FeO3Sr2 in Immm, orthorhombic; r2SCAN+U+rVV10; computed Eg 1.62 eV
chromium antimonate (CrSbO4) in I41md, tetragonal; HSE06 hybrid DFT; computed Eg 2.73 eV
C3H2N2Cl12 in P1, triclinic; PBE+D3; computed Eg 2.99 eV
AuKSe2 in P4/mbm, tetragonal; HSE06 hybrid DFT; computed Eg 1.59 eV
CsHgLaS3 in Cmcm, orthorhombic; an optimally tuned hybrid with spin-orbit coupling; computed Eg 3.55 eV
RbK5O3 in P3m1; HSE06 hybrid DFT; computed Eg 3.00 eV
IrLa2Na in Fm-3m, cubic; r2SCAN meta-GGA; computed Eg 0.00 eV
Li2AuF6 in C2/m; r2SCAN meta-GGA; computed Eg 1.13 eV